Calculated properties

Formula & Space group & Case & Theory & Shortest distance from Zn to the nearest Zn [Å] & Shortest distance from Zn to the nearest Rh [Å] & Shortest distance from Rh to the nearest Rh [Å] \\
\hline
Rh & Fm-3m & randomly placed Zn atoms on Rh sites, 12.0 per 100 lattice sites & DFT-PBEsol & 2.65 & 2.64 & 2.62 \\